DFT results

Q: What does r²SCAN+U give for GeVO4 (space group I41md)?
A: The closest Ge–O contact distance is 1.88 Å and the closest V–O contact distance is 1.88 Å.

Task: estimate the r2SCAN result for Nb6MoPt (space group Pm-3).
Answer: NN Nb–Nb separation 2.57 Å, closest Nb–Mo contact distance 2.90 Å and closest Nb–Pt contact distance 2.91 Å

Q: What does r2SCAN give for Sr2Ir4GeSb3 (space group P-4m2)?
A: The ΔHf is -0.59 eV per atom.

Task: estimate the r2SCAN result for the Sc-Hf-Zr compound ScHf3Zr6 (space group C2/m).
Answer: ΔHf 0.04 eV per atom

Q: What does r2SCAN give for the niobium vanadium arsenide Nb2V3As2 (space group C2/m)?
A: The ΔHf is -0.49 eV per atom.

Q: What does r2SCAN give for the La-Sc-Mg compound LaSc2Mg (space group P4mm)?
A: The La atomic magnetic moment μ(La) is 0.10 μ_B.

Task: estimate the r2SCAN result for the calcium magnesium platinum phosphide CaMgPt2P2 (space group Pmc21).
Answer: electron occupation of the 5d subshell per platinum atom 9.0, DOS-weighted average of E − EF over occupied Pt 5d states -4.19 eV, electron occupation of the 3p subshell per phosphorus atom 4.2 and DOS-weighted average of E − EF over occupied P 3p states -4.07 eV

Q: What does r2SCAN give for Y3RhPt2Zn2Sn (space group Amm2)?
A: The ħω_p is 3.42 eV, the square root of the mean-square Fermi velocity is 3.80 ×10⁵ m/s, the product of electrical resistivity ρ and carrier mean free path λ is 17.3 ×10⁻¹⁶ Ω m², the smallest intraband plasma frequency is 2.57 eV, the ωp,max is 4.58 eV and the resistivity–mean free path product along the best axis is 10.1 ×10⁻¹⁶ Ω m².